{"formula": "monoclinic HfO2", "sg": "P21/c", "case": "Ca on Hf's site next to Sn on Hf's site, charge -1, spin 1/2, about C1 symmetry", "xc": "PBEsol on HSE06 geometries", "remark": "this charge is never the stable one", "N↑ − N↓ summed over all Ca atoms [electrons]": 0.01, "N↑ − N↓ summed over all Hf atoms [electrons]": -0.01, "N↑ − N↓ summed over all O atoms [electrons]": 1.00, "N↑ − N↓ summed over all Sn atoms [electrons]": -0.01}